DFT results

Task: estimate the ωB97M-V//r²SCAN+rVV10 result for the etch step (*Si)2SiCl2 + Cl2(g) → (*Si)SiCl3 + *SiCl (Cl2 breaking the Si-Si back bond; once the site has reacted with 1 HCl) on Si(100)-(2×1) passivated with one H per dimer atom (two per dimer) (surface unit cell of 1.18 nm²) (remark: not checked against measurements).
Answer: ΔE_ads before reaction (negative if bound) -0.24 eV

Q: What does HSE06-D3(BJ)//r²SCAN+rVV10 give for the reaction O-WF5* + HCOOH → O-WF4(O2CH)* + HF (co-reactant's ligand exchange; following O-H* + WF6 → O-WF5* + HF; the grafted W is bonded to one O of the surface) on hydroxylated α-cristobalite SiO₂(101) (single silanols, 4.9 OH/nm²) (1.63 nm² surface cell) (remark: not checked against measurements)?
A: The ΔE_ads of the pre-reaction complex (negative when bound) is -0.83 eV, the reaction energy with reactants and products at infinite separation is 0.32 eV, the E_rxn at the preferred site among those considered (non-interacting reactants to non-interacting products) is 0.28 eV, the energy of the adsorbed products relative to the separated reactants, prior to desorption is -0.22 eV and the energy change on desorption of the product molecule (adsorbed → gas) is 0.54 eV.

Task: estimate the HSE06-D3(BJ)//r²SCAN+rVV10 with a ωB97M-V cluster correction result for the reaction Si3H8(g) → Si3H7* + H* (dissociative adsorption) at the two atoms of one dimer (bare Ge and bare Ge) on otherwise H-covered Ge(001)-2×1 (2.56 nm² cell) (remark: not checked against measurements).
Answer: adsorption energy of the reactant before it reacts (negative values mean binding) -0.77 eV and E_rxn (product vs. separated reactants) -2.15 eV

Task: estimate the r²SCAN+rVV10 result for the etch step (*N)2(*NH)Si(NH2) + HF(g) → (*N)(*NH)SiF(NH2) + *NH (HF breaking the Si-N back bond (to *N)) on amorphous Si₃N₄ surface terminated with 4.3 NH₂ and 4.3 NH per nm² (Si site with initial Si-N bond lengths of 1.71, 1.71, 1.81 and 1.85 Å, cleavage of the 1.85 Å bond, 1.16 nm² surface cell) (remark: not checked against measurements; one patch of a glass that a learned potential made; one site of one small amorphous model; the surface is metastable, as it has a lower form).
Answer: ΔE_ads prior to reaction (< 0 when bound) -0.95 eV

Task: estimate the r²SCAN+rVV10 result for the ligand transfer O* + TiF4 → O-TiF3* + F*, which hands F to a top Al atom (originally bonded to 3 O) on bare amorphous Al2O3 (1.11 nm² cell) (remark: not checked against measurements; one patch of a glass that a learned potential made).
Answer: ΔE_ads before reaction (negative if bound) -2.79 eV